hybrid DFT (HSE06) run on Mo5TiV6 in Cmmm, no. 65, (010) facet, t_film = 12.9 Å finished: theoretical energy gap = 0.00 eV
DFT (PBEsol) run on GeMo4Si3Zr4 in Pm, no. 6 finished: polycrystalline P-wave velocity = 6.591 km s⁻¹, transverse elastic wave velocity in the polycrystal = 3.705 km s⁻¹, Debye temperature ΘD from the average sound velocity = 480.7 K
hybrid DFT (HSE06) run on F6Mn2Sn in P-31m, no. 162 finished: theoretical energy gap = 4.06 eV
vdW-DF2 run on Hf2Se8TaTi in P2/m, no. 10 finished: average volume per atom = 26.7 A^3/atom
hybrid DFT (HSE06) run on Ga2PdY2 in C2/m, no. 12, (010) facet, t_film = 6.4 Å finished: theoretical energy gap = 0.00 eV
DFT (PBEsol) run on Ni7W in P-6m2, no. 187, Pd at the Ni position (Pd_{Ni}) (site 3 of 3), 1 out of 21 finished: energy of substitution = 0.24 eV
r²SCAN+SOC run on Ir2ZnAl in Fm-3m, (110) surface, 10.6 Å film finished: work function φ = 4.98 eV
HSEsol run on La3PSe2 in Immm, no. 71, (001) facet, t_film = 6.4 Å (remark: doubtful: it includes the strain energy of another functional's geometry) finished: specific surface energy = 0.84 J m⁻²